Calculations on Fe6 Ga1 Ge1 [P4/mmm] with HISS yield a DOS near EF (about ±0.2 eV) of 0.297 states/eV per atom, an electron spin polarization in an energy window around EF of -26.80 % and a largest atomic spin magnetic moment of 3.270 μB.
Calculations on Ag2 Cd1 Ge1 Te4 [I4̄2m] with DFT (r2SCAN) yield a lattice parameter a of 6.361 Å, a c-axis length of 12.76 Å, a volumetric mass density of 5.863 g/cc and a mean nearest-neighbor separation of 2.693 Å.
With DFT-PBEsol, we obtain for Ga1 I4 Na1 Rb2 [P2/m] (remark: without LO-TO splitting) a top zone-centre optical mode of 126 cm⁻¹.
With DFT (r2SCAN), we obtain for Cu1 Li1 Sc4 [Cmmm] a magnetic moment per atom of 0.40 μ_B/atom.
Calculations on C2 Cr4 Ge3 La2 Si1 [I4mm] with MACE-MPA-0 (machine-learned potential) yield a highest phonon frequency at q = 0 for the cell used in the calculation of 509.5 cm⁻¹.
With hybrid DFT (HSE06), we obtain for Se2 Sn1 Te2 Zn2 [P2] a ΔHf of -0.51 eV/atom.
Calculations on B2 Ca1 O6 Zr1 [R3̄c] with SCAN+rVV10 yield a V/N of 11.4 A^3/atom.
With r²SCAN+rVV10, we obtain for hexagonal MnPtGa a ΔHf of -0.67 eV/atom.
Calculations on Sc4Rh4Te3S [P-43m] with PBEsol+DMFT yield a calculated band gap Eg of 0.21 eV.
With DFT (r2SCAN), we obtain for C1 N6 Si2 Y2 [Immm] a hole effective mass (harmonic mean over directions) of 0.747 m₀ and a highest phonon frequency at q = 0 for the cell used in the calculation of 2099 cm⁻¹.
With optB88-vdW, we obtain for C4 Ca1 N4 Pb1 S4 [C2] (remark: doubtful: it includes the strain energy of another functional's geometry) a ΔHf of -0.32 eV/atom.
With MACE-MPA-0 (machine-learned potential), we obtain for Ni1 Ti2 V3 [R3̄m] (remark: without LO-TO splitting) a top zone-centre optical mode of 242 cm⁻¹.
With DFT-PBEsol, we obtain for ordered HfTe₁.₅Se₀.₅ [Cm] a calculated band gap Eg of 0.00 eV.
With DFT-PBEsol, we obtain for Ta5 W1 [Cmmm] a DOS near EF (about ±0.2 eV) of 1.110 states/eV per atom, a direction-averaged ωp of 7.458 eV and a (ρλ)_avg over directions of 5.481 10⁻¹⁶ Ω m².
With PET-OMAD-S (machine-learned potential), we obtain for Al3 As1 Ga1 P3 [Pm] a polycrystalline shear modulus in the Voigt-Reuss-Hill approximation of 40.73 GPa, an E_Hill of 104.0 GPa, a Poisson's ratio (Hill) of 0.276, a Vickers hardness (empirical model) of 6.150 GPa, a polycrystalline longitudinal elastic wave velocity vl of 6.462 km/s and a polycrystalline shear wave velocity of 3.594 km/s.
With SevenNet-l3i5 (machine-learned potential), we obtain for Au1 In3 Ni4 [P4/mmm] (remark: doubtful: it relaxed to a cell whose proportions differ from the given one's by over 8%) an elastic constant C44 of 47.00 GPa, a Poisson's ratio (Hill) of 0.431, a polycrystalline longitudinal elastic wave velocity vl of 3.922 km/s, a polycrystalline shear wave velocity of 1.368 km/s and a Debye temperature ΘD from the average sound velocity of 186.7 K.
Calculations on BaPt5 [P6/mmm] with DFT (LDA) yield a V/N of 18.5 A^3/atom.
With AM05, we obtain for Mg3RhCu2 [P-3m1] a calculated band gap Eg of 0.00 eV.
Calculations on Cu2GaBS4 [I-4] with rev-vdW-DF2 yield a V/N of 16.4 A^3/atom.
With DFT-PBEsol, we obtain for ordered Ba₀.₇₅Ca₀.₂₅ [P4/mmm] (same cell size and shape as Ba₃Sr) (remark: doubtful: the average over energy may be far from the value at the Fermi level itself, and can even change the other way) a DOS near EF (about ±0.2 eV) of 1.514 states/eV per atom.
With DFT (r2SCAN), we obtain for As2 Pb1 Si1 [I4̄2d] a ΔHf of -0.02 eV/atom.
With DFT-PBEsol, we obtain for Pt1 Ta1 [Amm2] (same cell size and shape as MoPt) a lowest Γ-point phonon frequency excluding acoustic modes (imaginary reported as negative) of 100.7 cm⁻¹.
Calculations on Cl1 H1 Se1 Zr1 [R3m] with HSE06+D3(BJ) yield a highest phonon frequency at q = 0 for the cell used in the calculation of 1394 cm⁻¹.
With PBEsol+SOC, we obtain for Cu1 Ir1 Ni1 [P3m1] (same cell size and shape as CoNiCu) a DOS near EF (about ±0.2 eV) of 1.050 states/eV per atom, a largest atomic spin magnetic moment of 0.378 μB and a largest absolute orbital contribution to an atom's magnetic moment of 0.034 μB.